Task: estimate the optB88-vdW result for C18H12N4 [P-1] (remark: doubtful: it includes the strain energy of another functional's geometry).
Answer: formation energy 0.04 eV per atom

Task: estimate the PET-OMat-S (machine-learned potential) result for Ti4Mn3Fe intermetallic [P4/mmm] (biaxially strained by +2% in the (100) plane).
Answer: energy relative to the unstrained cell 9.731 meV/atom and mean in-plane stress, positive in tension 5.691 GPa